Computed values

According to RPBE harmonic vibrations, Ag(111)-supported Ag$_{3}$Pd at a temperature of 25 °C has a metal–adsorbate stretching frequency of CO adsorbed atop of 404 cm⁻¹. According to RPBE harmonic vibrations, −2% strained Pd(111) at 300 °C has a metal–adsorbate stretching frequency of CO adsorbed atop of 441 cm⁻¹ and a wavenumber of the C–O stretching vibration of CO adsorbed atop of 2059 cm⁻¹. According to PBE, Au$_{3}$Pt/Ir/Ag(111) at 150 °C has a metal–adsorbate stretching frequency of CO adsorbed atop of 501 cm⁻¹ and a wavenumber of the C–O stretching vibration of CO adsorbed atop of 2054 cm⁻¹. At the RPBE harmonic vibrations level, Pt-covered Os(0001) under a strain of −1% at 150 °C shows a metal–adsorbate stretching frequency of CO adsorbed atop of 457 cm⁻¹ and a wavenumber of the C–O stretching vibration of CO adsorbed atop of 2070 cm⁻¹.